Calculated properties

- zinc-blende silicon carbide, Mn substitutional on C, charge state +1, 2 unpaired electrons, off-site Mn resembling a vacancy-interstitial pair, free-carrier scattering neglected, defect concentration 1 × 10²⁰ cm⁻³: PBEsol (partly with r2SCAN force constants) + T-matrix and Boltzmann transport (remark: the same calculation in r2SCAN missed its lab check on dopants that give free carriers; the defect's scattering is probably a little low; leaves out scattering by the defect's spin or reorientation; may not be converged in the phonon mesh; from a small supercell, whose images affect the defect strongly) lattice thermal conductivity at 200 K 229 W/(m K), lattice thermal conductivity at 400 K 131 W/(m K), lattice thermal conductivity at 600 K 96.3 W/(m K)